DFT results

amorphous-phase InGaZnO4, O atom (of a hydroxyl; neighbours Zn at 1.93 Å (which has 4 O), In at 2.13 Å (6 O), Zn at 2.17 Å (5 O); H at 0.979 Å; 0.98 Å from the defect) at interstitial H (charge +1; as a hydroxyl; nearest metals Zn at 2.2 Å, Zn at 2.4 Å, In at 2.5 Å, Ga at 2.7 Å and Ga at 2.8 Å) | r2SCAN ΔSCF (remark: a learned potential made the glass; without the cell's charged background, about 0.2 eV higher per unit of positive charge) | O 1s chemical shift in binding energy, referenced to the average of all O sites in the defect-free film 1.57 eV